r2SCAN+SOC predicts that LuSc3In4 (I4/mmm) has a density of states within about 0.4 eV of the Fermi level of 0.761 states/eV per atom and an energy of mixing from ScIn and LuIn in the P4/mmm structure of 5.500 meV/atom.
BLYP predicts that AgAl4Si (I41/amd) has a density of states within about 0.4 eV of the Fermi level of 0.302 states/eV per atom.
N12 predicts that TaIrPtAl (R3m) (remark: doubtful: it relaxed to a cell whose proportions differ from the given one's by over 8%) has a density of states within about 0.4 eV of the Fermi level of 0.570 states/eV per atom.
BEEF-vdW predicts that Zr2Al (Amm2) has a density of states within about 0.4 eV of the Fermi level of 0.847 states/eV per atom.